Simulation summary

When the reaction Si-O + HBr → Si-Br + H-O of one molecule with one Si-O bond in HfSiO4 in non-crystalline form (at one 1.61 Å bond of the attacked SiO4 unit, selected for low transition-state energy, the leaving O bridging 1 Si and 1 Hf at an angle of 109°) is calculated with PBE0-D3(BJ) on r2SCAN+rVV10 geometries (remark: a learned potential made the glass; the attacked bond doesn't fully break; a higher saddle may lie on the way), the calculated supercell bandgap at the Γ point in the transition state is 6.20 eV.